{"compound": "Cu4MnS5", "space_group": "I-4", "system": "-2% biaxial strain in the (001) plane", "method": "PBEsol", "lattice constant a [Å]": 7.954, "lattice constant c [Å]": 5.288, "density [g/cm³]": 4.660, "mean distance to the nearest neighbour [Å]": 2.166, "shortest distance from S to its first shell of neighbours [Å]": 2.119, "longest distance from S to its first shell of neighbours [Å]": 2.262}